r²SCAN+rVV10 gives Im-3m W(110)/Pm-3m NdCd(110) a work of separation of 3.06 J/m², a shortest distance across the interface of 2.83 Å and a contact potential of 1.43 eV.

r²SCAN+rVV10 predicts that F-43m InSb(110)/Pnma GdScO3(001) has a work of separation of 0.811 J/m², a shortest distance across the interface of 2.11 Å and an interfacial dipole shift of 0.810 eV.

r²SCAN+rVV10 predicts that P63/mmc Hf(0001)/Pm-3m CoAl(110) has a work of separation of 4.43 J/m², a shortest distance across the interface of 2.42 Å and a contact potential of -0.430 eV.

r²SCAN+rVV10 predicts that Fm-3m NbC(100)/Pm-3m Cu3Au(110) has a work of separation of 2.28 J/m², a shortest distance across the interface of 1.89 Å and a contact potential of -0.775 eV.

r²SCAN+rVV10 predicts that Cu(111) on Al2O3(100) (β-gallia structure) (remark: this method failed a lab check: a work of adhesion's change between two substrates) has a work of separation of 0.550 J/m², a W_ad (capped at 2γ_metal) of 0.550 J/m² and a wetting angle of 135 deg. In the lab, Cu on Al2O3 (α) shows a work of adhesion of 0.475 J/m² (solid metal, hydrogen atmosphere, high temperature, contact angle).

r²SCAN+rVV10 predicts that Im-3m K(110)/P21/c TaON(100) (remark: this method failed a lab check: work of separation) has a work of separation of 1.13 J/m².

r²SCAN+rVV10 predicts that Fddd SrN6(011)/Pm-3m BaSnO3(110) has a work of separation of 1.34 J/m², a shortest distance across the interface of 2.38 Å and an interfacial dipole shift of 0.00730 eV.

r²SCAN+rVV10 gives Fm-3m BaSe(100) on P-3m1 La2O3(0001) a work of separation of 0.643 J/m², a shortest distance across the interface of 2.64 Å and an interfacial dipole shift of -0.237 eV.

r²SCAN+rVV10 gives Fm-3m CeO2(111)/C2/m Gd3BiO3(20-1) a work of separation of 1.77 J/m², a shortest distance across the interface of 2.19 Å and an interfacial dipole shift of -0.273 eV.

r²SCAN+rVV10 gives P21/c Ba3P14(010)/I4/mmm CaO2(001) a work of separation of 1.13 J/m², a shortest distance across the interface of 1.59 Å and an interfacial dipole shift of 1.22 eV.

r²SCAN+rVV10 predicts that R-3m KBiS2(10-14)/F-43m SiC(110) has a work of separation of 1.41 J/m², a shortest distance across the interface of 2.18 Å and an interfacial dipole shift of -2.42 eV.

r²SCAN+rVV10 predicts that F-43m InP(110)/P63/mmc K3Bi(10-10), lattice match 2 has a work of separation of 0.557 J/m², a shortest distance across the interface of 3.05 Å and an interfacial dipole shift of 2.10 eV.

r²SCAN+rVV10 predicts that Fm-3m CsF(110)/Pm-3m CsAu(110), lattice match 2 has a work of separation of 0.558 J/m², a shortest distance across the interface of 2.81 Å and an interfacial dipole shift of -0.761 eV.

r²SCAN+rVV10 predicts that P4/nmm CuMnAs(001)/Pnma Sb2S3(100) (remark: this method failed a lab check: work of separation) has a work of separation of 1.74 J/m².

r²SCAN+rVV10 predicts that Pnma YScO3(100)/I-42d ZnSiAs2(110) has a work of separation of 1.51 J/m², a shortest distance across the interface of 1.68 Å and an interfacial dipole shift of -1.47 eV.

r²SCAN+rVV10 predicts that I4/mcm Co2B(101)/P4/nmm LaCuOSe(102) (remark: this method failed a lab check: work of separation) has a work of separation of 1.90 J/m².

r²SCAN+rVV10 gives P212121 BaGeO3(001)/P63/mmc WSe2(0001) a work of separation of 0.332 J/m², a shortest distance across the interface of 3.05 Å and an interfacial dipole shift of -0.301 eV.

r²SCAN+rVV10 gives Immm CsS(011)/P63mc ZnO(11-20) a work of separation of 0.661 J/m², a shortest distance across the interface of 2.41 Å and an interfacial dipole shift of -2.47 eV.

r²SCAN+rVV10 predicts that P63mc MoN(10-10)/Pm-3m KZnF3(100) (remark: this method failed a lab check: work of separation) has a work of separation of 1.67 J/m².

r²SCAN+rVV10 gives Cmcm TiSi2(010)/Fm-3m Ir(110) a work of separation of 5.24 J/m², a shortest distance across the interface of 2.28 Å and a contact potential of -0.791 eV.

r²SCAN+rVV10 predicts that I4/mcm Mo5Ge3(110)/Pm-3m RuAl(110) has a work of separation of 3.91 J/m², a shortest distance across the interface of 2.31 Å and a contact potential of -0.381 eV.

r²SCAN+rVV10 predicts that I4/mmm WSi2(001)/Fm-3m ZrN(100), lattice match 2 has a work of separation of 2.22 J/m², a shortest distance across the interface of 2.63 Å and a contact potential of 2.46 eV.

r²SCAN+rVV10 predicts that Pm-3m HoMg(110)/R-3m PtCoO2(01-12) has a work of separation of 3.77 J/m², a shortest distance across the interface of 1.94 Å and a contact potential of -1.23 eV.

r²SCAN+rVV10 gives Fm-3m MgO(100)/P63/mmc K3Sb(10-11) a work of separation of 0.282 J/m², a shortest distance across the interface of 2.74 Å and an interfacial dipole shift of 0.375 eV.

r²SCAN+rVV10 predicts that R-3m BaGeF6(11-20)/I4/mmm BaO2(110) has a work of separation of 0.483 J/m², a shortest distance across the interface of 2.45 Å and an interfacial dipole shift of 1.42 eV.

r²SCAN+rVV10 gives F-43m ZnSe(110)/I-42d ZnCN2(110) a work of separation of 0.423 J/m², a shortest distance across the interface of 2.03 Å and an interfacial dipole shift of -0.109 eV.

r²SCAN+rVV10 gives P63/mcm Ti5Si3(10-10)/R-3c AlF3(01-12) (remark: this method failed a lab check: work of separation) a work of separation of 1.25 J/m².

r²SCAN+rVV10 predicts that P4/mbm Hf3Si2(110)/Fm-3m ZrO2(110) (remark: this method failed a lab check: work of separation) has a work of separation of 2.32 J/m².

r²SCAN+rVV10 gives Fd-3m YPt2(110)/I4/mmm Ba2PbO4(110) (remark: this method failed a lab check: work of separation) a work of separation of 2.94 J/m².

r²SCAN+rVV10 predicts that P63/mmc LiO(11-20)/P42/mnm TiO2(100), lattice match 3 has a work of separation of 1.44 J/m², a shortest distance across the interface of 1.79 Å and an interfacial dipole shift of -2.53 eV.

r²SCAN+rVV10 predicts that Zn(0001) in contact with MgWO4(−111) (wolframite type) (remark: this method failed a lab check: a work of adhesion's change between two substrates) has a work of separation of 0.400 J/m², a W_ad (capped at 2γ_metal) of 0.395 J/m² and a wetting angle of 108 deg.

r²SCAN+rVV10 gives P42/nmc ZrO2(001)/Fm-3m LiF(100) a work of separation of 0.481 J/m², a shortest distance across the interface of 2.00 Å and an interfacial dipole shift of 1.19 eV.